When the reaction SiH4* → SiH3* + H* on Si-terminated PtSi(011) (axes b < a < c) precovered with 3.8 CH2CHCH2 per nm² (1.58 nm² cell) is calculated with rev-vdW-DF2 (remark: the barrier may be too low, as DFT didn't follow the whole path), the transition-state Si–H bond length for the bond being broken is 1.67 angstrom, the absolute value of the transition-state imaginary frequency, frozen slab is 65 cm⁻¹, the net Bader charge of the adsorbate at the transition state is 0.09 e and the ΔZPE‡ (forward) is 0.01 eV.

We ran rev-vdW-DF2 on the surface reaction SiH3N(CH3)2(ad) → SiH2N(CH3)2(ad) + H(ad) on the Si termination of tetragonal WSi2(112) in the presence of preadsorbed Si (14.5 atoms per nm²) (1.24 nm² cell) (remark: the search may have missed a lower arrangement of the layer) and found that its transition-state Si–H bond length for the bond being broken is 1.69 angstrom, its absolute value of the transition-state imaginary frequency, frozen slab is 561 cm⁻¹, its net Bader charge of the adsorbate at the transition state is -0.37 e and its ΔZPE‡ (forward) is -0.11 eV.

When the reaction SiHN(CH2CH(CH3)(O))(CH3)2* → SiN(CH2CH(CH3)(O))(CH3)2* + H* on Ni(111) is calculated with rev-vdW-DF2, the transition-state Si–H bond length for the bond being broken is 2.15 angstrom, the absolute value of the transition-state imaginary frequency, frozen slab is 505 cm⁻¹, the net Bader charge of the adsorbate at the transition state is 0.33 e and the ΔZPE‡ (forward) is -0.07 eV.

We ran rev-vdW-DF2 on the SiH3–H bond-breaking step SiH4* → SiH3* + H* on Si-terminated CoSi2(111) with 6.3 CH2CHCH2 nm⁻² preadsorbed (1.12 nm² cell) (remark: the barrier may be too high, as the path starts above the reactants' lowest state; the surface itself rearranges; the layer rearranges into a higher form than its reference, and a lower one may exist; the search may have missed a lower arrangement of the layer; the barrier may be too low, as DFT didn't follow the whole path) and found that its transition-state Si–H bond length for the bond being broken is 2.32 angstrom, its absolute value of the transition-state imaginary frequency, frozen slab is 313 cm⁻¹, its net Bader charge of the adsorbate at the transition state is -0.50 e and its ΔZPE‡ (forward) is -0.09 eV.